DFT results

1. lone Pt ad-atom on Cu(111): r²SCAN+rVV10 distance to the closest Cu atom at the energetically most favorable site 2.40 Å, height above the topmost atom of the clean surface at the most stable adsorption site 1.84 Å, q_Bader at the most stable adsorption site -0.48 e, abs(m_s) of the adatom from Hirshfeld partitioning, lowest-energy adsorption site 0.00 μB